Formula	Space group	System	Theory	Reaction energy for release of solid Mn (RPA) [eV per Mn atom]
Mn2RhIr	P4/mmm	reaction: release_Mn	the RPA on a reaction (on r²SCAN's orbitals)	0.60